| Compound | System | Method | Remark | Result |
|---|---|---|---|---|
| non-crystalline Na₂Si₂O₅ | reaction Na-O + NH3 → Na-NH2 + H-O of one molecule with one Na-O bond, at one 2.33 Å bond picked as typical, with the attacked Na bonded to 5 O, and the leaving O to 1 Si and 3 Na at angles of 94°, 101° and 113° to the bond | r2SCAN+rVV10 | a learned potential made the glass; other bonds change too; the attacked bond doesn't fully break | ZPE correction to the TS energy (relative to the gas-phase molecule and the empty glass) 0.04 eV; reaction-energy zero-point correction ΔZPE (free gas and pristine glass as reference) 0.07 eV |
| non-crystalline CaMgSi₂O₆ | reaction Mg-O + NH3 → Mg-NH2 + H-O of one molecule with one Mg-O bond, at one 1.96 Å bond picked as typical, with the attacked Mg bonded to 4 O, and the leaving O to 1 Si, 1 Mg and 1 Ca at angles of 104° and 127° to the bond | r2SCAN+rVV10 | a learned potential made the glass; other bonds change too; the attacked bond doesn't fully break | ZPE correction to the TS energy (relative to the gas-phase molecule and the empty glass) 0.06 eV; reaction-energy zero-point correction ΔZPE (free gas and pristine glass as reference) 0.08 eV |
| non-crystalline GeO₂ | reaction Ge-O + NH3 → Ge-NH2 + H-O of one molecule with one Ge-O bond, at one 1.76 Å bond picked as typical, with the attacked Ge bonded to O at 1.74, O at 1.75, O at 1.76 and O at 1.77 Å, and the leaving O to 2 Ge at an angle of 126° to the bond | r2SCAN+rVV10 | a learned potential made the glass; other bonds change too; the highest of 2 saddles; rough, as the saddle's unstable mode wasn't resolved; the attacked bond doesn't fully break; a higher saddle may lie on the way | ZPE correction to the TS energy (relative to the gas-phase molecule and the empty glass) 0.08 eV |
| non-crystalline HfAl₂O₅ | reaction Hf-O + NH3 → Hf-NH2 + H-O of one molecule with one Hf-O bond, at one 2 Å bond picked as typical, with the attacked Hf bonded to 7 O, and the leaving O to 1 Al and 2 Hf at angles of 103° and 121° to the bond | r2SCAN+rVV10 | a learned potential made the glass; other bonds change too; the attacked bond doesn't fully break | ZPE correction to the TS energy (relative to the gas-phase molecule and the empty glass) 0.03 eV; reaction-energy zero-point correction ΔZPE (free gas and pristine glass as reference) 0.12 eV |
| Ge(111) with a single hydrogen atom chemisorbed on each first-layer germanium atom | etch step (*Ge)SiI3 + H(g) → *Ge• + SiHI3(g) (H• breaking the last Si-Ge back bond, from the Si side), 1.25 nm² cell | r2SCAN+rVV10 | - | ZPE(TS) − ZPE(separated reactants) 0.17 eV; ΔE_ZPE of adsorption into the pre-reaction state 0.02 eV; zero-point vibrational energy (ZPVE) correction to the reaction energy, with reactants and products at infinite separation 0.20 eV |